[DFT-PBEsol] O₆Ta₂Zn in No. 44, (100) slab, 5.6 Å slab: CBM depth below vacuum = 3.08 eV
[DFT-PBEsol] CaY2Cu in P4/mmm: C13 = 27.81 GPa, C33 = 59.26 GPa, C44 = 19.97 GPa, VRH Poisson's ratio = 0.291, polycrystalline longitudinal sound velocity = 3.998 km/s, transverse acoustic velocity v_T in polycrystalline form = 2.170 km/s
[DFT-HSE06] In₂Mg₇ in No. 162, (0001) slab, 7.8 Å slab: calculated energy band gap = 0.00 eV
[HSEsol] Au₂CuZn₄ in No. 166: D(E) averaged from about 0.2 eV below to about 0.2 eV above E_F = 0.229 states/eV per atom
[MACE-MPA-0 (machine-learned potential)] Ba₃Ga₂Zn₄ in No. 12: G_VRH = 12.65 GPa, Hill-averaged Young's modulus = 32.65 GPa, VRH Poisson's ratio = 0.291
[DFT-r2SCAN] Hf₂ScTiZr₄ in No. 123, neutral scandium on the hafnium site (next to 4 Ti and 8 Zr), 32-atom simulation cell: D(E) averaged from about 0.4 eV below to about 0.4 eV above E_F = 1.394 states/eV per atom
[DFT-HSE06] La₂PPt₂Sb in No. 156, neutral antimony monovacancy, 24-atom cell, μ_i = μ_i(pure element) (remark: doubtful: it includes the strain energy of another functional's geometry): energy of formation = 2.81 eV
[DFT-r2SCAN] Ti3Ir2Pd in P4/mmm: D(E) averaged from about 0.4 eV below to about 0.4 eV above E_F = 1.014 states/eV per atom
[HISS] Ag₂InMg₈ in No. 44, (010) slab, 7.1 Å slab: vacuum work function = 3.59 eV
[MS-PBEl] N₃Ta₂W in No. 187: D(E) averaged from about 0.4 eV below to about 0.4 eV above E_F = 0.326 states/eV per atom
[DFT-HSE06] AlAs₃B₂ in No. 119, substitutional cadmium on the aluminum site, 1/9 substitution (remark: doubtful: it includes the strain energy of another functional's geometry): substitution energy = 1.72 eV
[DFT-PBEsol] CrCsP₂S₇ in No. 5, substitutional chlorine on the sulfur site (site 1 of 4), 1/28 substitution: total magnetization of the cell = 11 μB, maximum local spin moment = 2.659 μB
[MS-B86bl] Ca4CdAg3 in Im-3m: D(E) averaged from about 0.4 eV below to about 0.4 eV above E_F = 0.679 states/eV per atom
[DFT-r2SCAN] Cs2CuAuCl6 in I4/mmm, (100) surface, 10.7 Å film: ionization energy = 5.91 eV
[DFT-HSE06] CdHg₂S₄Zn in No. 156, (112̄0) slab, 10.1 Å slab: calculated energy band gap = 1.99 eV
[DFT-HSE06] Cu₄La₂MgSi₃ in No. 21, substitutional zinc on the silicon site (5-fold site), 1/9 substitution: D(E) averaged from about 0.4 eV below to about 0.4 eV above E_F = 0.372 states/eV per atom
[r2SCAN+D3(BJ)-ATM] MoN₅TaW₃ in No. 156, neutral molybdenum on the tungsten site (site 1 of 3), 40-atom cell, μ_i = μ_i(pure element): energy of formation = -0.51 eV
[DFT-PBEsol] NbW4AlN6 in P3m1, neutral Al-on-W antisite (site 3 of 4), 48-atom cell: mean radial shift ⟨Δr⟩ of the defect's first neighbours (negative if inward) = -0.128 Å, largest displacement magnitude among host-lattice atoms = 0.280 Å
[rMS-RPBEl] Ba₃Hf₂MnO₉ in No. 164: magnetic moment per atom = 0.20 μB per atom
[MACE-MPA-0 (machine-learned potential)] Cu₂Li₃Ni₇ in No. 25: transverse acoustic velocity v_T in polycrystalline form = 2.737 km/s, Debye temperature (elastic) = 404.5 K
[DFT-PBEsol] AlCoRuTa in No. 216: D(E) averaged from about 0.4 eV below to about 0.4 eV above E_F = 0.607 states/eV per atom, spin polarization ratio near the Fermi energy = 36.62 %, maximum local spin moment = 0.779 μB
[DFT-r2SCAN] BaO₄W in No. 15, substitutional antimony on the tungsten site, 1/4 substitution (remark: doubtful): substitution energy = 6.68 eV
[DFT-HSE06] MgO₂Sn in No. 42, neutral oxygen monovacancy (site 1 of 2), 36-atom simulation cell: calculated largest eigenvalue gap in the neighborhood of the Fermi level = 2.169 eV, calculated energy of the lowest unoccupied state relative to the highest occupied state = 2.169 eV
[HSEsol] Rh₃Si in No. 140, (101) slab, 8.6 Å slab (remark: doubtful: it includes the strain energy of another functional's geometry): γ_surf = 2.35 J m-2
[EV93] In2SeS, sheet: ionization energy = 5.84 eV
[vdW-DF2] CaNiO₃ in No. 140: D(E) averaged from about 0.2 eV below to about 0.2 eV above E_F = 1.152 states/eV per atom, maximum local spin moment = 0.002 μB
[DFT-r2SCAN] BGaNP, neutral nitrogen monovacancy in a sheet, 32-atom simulation cell (remark: doubtful): ionization energy = 4.25 eV
[DFT-HSE06] F₆IrK₂ in No. 164: calculated largest eigenvalue gap in the neighborhood of the Fermi level = 2.523 eV, calculated energy of the lowest unoccupied state relative to the highest occupied state = 1.982 eV, maximum local spin moment = 0.636 μB
[vdW-DF3-opt2] AgLa₂Rh₄Sb₃ in No. 115, neutral lanthanum on the rhodium site (site 2 of 3), 30-atom simulation cell (remark: doubtful: the average over energy may be far from the value at the Fermi level itself, and can even change the other way): D(E) averaged from about 0.4 eV below to about 0.4 eV above E_F = 0.577 states/eV per atom
[r2SCAN0] Ag2HgSnS2Te2 in C2, Tl substituting for Hg, 1 in 4 (remark: doubtful): total magnetization of the cell = 0.500 μB, maximum local spin moment = 0.108 μB
[DFT-r2SCAN] GeS2 in Fdd2, In substituting for Ge (site 1 of 2), 1 in 12: a-axis length = 11.70 Å, cell parameter along the b axis = 22.96 Å, c-axis lattice parameter = 7.197 Å, average bond length at the dopant site (4 nearest neighbors) = 2.472 Å, volumetric strain based on volume per atom = -3.928 %
[DFT (LDA)] Ga3AlPAs3 in Pmm2, Cd substituting for Ga (next to 3 As and 1 P), 1 in 12: calculated largest eigenvalue gap in the neighborhood of the Fermi level = 0.731 eV, calculated energy of the lowest unoccupied state relative to the highest occupied state = 0.000 eV